Compound  Space group  System  Theory  Remark  Result
ScNiC2  P4/nmm  (100) surface, 8.3 Å film  SG4  -  density of states within about 0.2 eV of the Fermi energy 0.484 states/eV per atom
La5Ag4  C2/m  (010) surface, 4.0 Å film  HSE03  -  density of states within about 0.2 eV of the Fermi energy 1.194 states/eV per atom
YbNiC2  Amm2  -  LDA  4f moments left out  density of states within about 0.2 eV of the Fermi energy 0.156 states/eV per atom; mean Fermi velocity ⟨vF⟩ 2.189 10⁵ m/s; max. atomic spin moment ms 0.000 μB
Nb2Mo3  P4/mmm  -  r2SCAN  -  density of states within about 0.2 eV of the Fermi energy 0.581 states/eV per atom
Mg4IrPtSi2  P-6m2  (11-20) surface, 6.3 Å film  rMS-RPBEl  -  density of states within about 0.2 eV of the Fermi energy 0.440 states/eV per atom
In2AlTe4  I-42m  (101) surface, 17.0 Å film  TM  -  density of states within about 0.2 eV of the Fermi energy 0.318 states/eV per atom
Cu7GaAl4  P-1  (001) surface, 19.0 Å film  r2SCAN  -  density of states within about 0.2 eV of the Fermi energy 0.281 states/eV per atom
Au8Ga2Sb  C2/m  (110) surface, 3.7 Å film  r2SCAN  -  density of states within about 0.2 eV of the Fermi energy 0.298 states/eV per atom
Sc2HfNiCu2Al3  Amm2  (010) surface, 6.0 Å film  r2SCAN+rVV10  -  density of states within about 0.2 eV of the Fermi energy 0.920 states/eV per atom
ordered W0.5Mo0.5Ge2  Cmmm  (010) surface, 8.2 Å film  LDA  -  density of states within about 0.2 eV of the Fermi energy 0.778 states/eV per atom
Mg6AgAl  I4/mmm  (100) surface, 11.2 Å film  r2SCAN  -  density of states within about 0.2 eV of the Fermi energy 0.381 states/eV per atom
Y2Cu2Ga  Cmmm  (110) surface, 11.6 Å film  r2SCAN  -  density of states within about 0.2 eV of the Fermi energy 0.581 states/eV per atom
ScIBr  P2_1/m  -  LDA  -  density of states within about 0.2 eV of the Fermi energy 0.684 states/eV per atom
Ca2Pd2In3  C2/m  (001) surface, 13.6 Å film  PBEsol  -  density of states within about 0.2 eV of the Fermi energy 0.656 states/eV per atom
Ni3InAl2  P4/mmm  -  r2SCAN+rVV10  -  density of states within about 0.2 eV of the Fermi energy 0.354 states/eV per atom
AgAu3Sn  C2/c  (001) surface, 9.7 Å film  PBEsol  doubtful: the cells may differ in a second way, such as a distortion that only some of them made, so their differences needn't come from the stated change  density of states within about 0.2 eV of the Fermi energy 0.293 states/eV per atom
Zr2Ru3PdSi3  Amm2  (010) surface, 21.7 Å film  optPBE-vdW  -  density of states within about 0.2 eV of the Fermi energy 0.587 states/eV per atom
HfPt2Cu  -  (100) film, about 8 Å thick ({110} on the underlying tetragonal axes), with Ag for the outermost Cu  PBEsol  -  density of states within about 0.2 eV of the Fermi energy 0.776 states/eV per atom
VMo8  I4/mmm  (100) surface, 9.3 Å film  PBEsol  -  density of states within about 0.2 eV of the Fermi energy 0.950 states/eV per atom
MoCoNi2Si5  Imm2  -  HSE06  -  density of states within about 0.2 eV of the Fermi energy 0.326 states/eV per atom
TiZn6  R-3m  -  BEEF-vdW  -  density of states within about 0.2 eV of the Fermi energy 0.480 states/eV per atom
Mg2Y6C  C2/m  (001) surface, 22.7 Å film  LDA  -  density of states within about 0.2 eV of the Fermi energy 1.339 states/eV per atom
LaIrAl  P-62m  -  r2SCAN  -  density of states within about 0.2 eV of the Fermi energy 0.680 states/eV per atom
Mg2Ga  P6_3/mmc  (0001) surface, 21.6 Å film  optB86b-vdW  -  density of states within about 0.2 eV of the Fermi energy 0.383 states/eV per atom
Y2IrNi  Amm2  (010) surface, 11.6 Å film  r2SCAN+rVV10  -  density of states within about 0.2 eV of the Fermi energy 0.657 states/eV per atom
Sc2CoIn  P4/mmm  (110) surface, 6.7 Å film  r2SCAN  -  density of states within about 0.2 eV of the Fermi energy 0.622 states/eV per atom; spin polarisation of the electronic states near the Fermi level 2.64 %; max. atomic spin moment ms 1.611 μB
Zr5Cu2Al  I4/mmm  (100) surface, 10.7 Å film  PBEsol  -  density of states within about 0.2 eV of the Fermi energy 1.053 states/eV per atom
LaPtPdAl2  P4/nmm  -  HSE12s  -  density of states within about 0.2 eV of the Fermi energy 0.592 states/eV per atom
NbWMo  I4mm  (110) surface, 11.2 Å film  r2SCAN+SOC  doubtful  density of states within about 0.2 eV of the Fermi energy 0.635 states/eV per atom
ordered Sr0.5Ca0.5Si2  I-4m2  (100) surface, 10.8 Å film  r2SCAN+SOC  doubtful  density of states within about 0.2 eV of the Fermi energy 0.359 states/eV per atom
ScTiSi  P4/nmm  (001) surface, 21.5 Å film  r2SCAN+rVV10  -  density of states within about 0.2 eV of the Fermi energy 0.752 states/eV per atom
Sc2HfIn3  P4/mmm  (110) surface, 4.5 Å film  r2SCAN  -  density of states within about 0.2 eV of the Fermi energy 1.165 states/eV per atom